With r2SCAN meta-GGA, we obtain for NiSi (MnP-type), (101) twin boundary, B on Si site (1.01 nm² per solute atom) (remark: not checked against measurements) a segregation energy from a substitutional site in bulk NiSi (negative if bound) (most stable site) of -0.17 eV.